First-principles data

compound; space group; method; Au–F nearest-neighbor distance [Å]; Ag–F nearest-neighbor distance [Å]; K–F nearest-neighbor distance [Å]
Au2AgKF8; I-4; DFT (r2SCAN); 1.93; 2.41; 2.65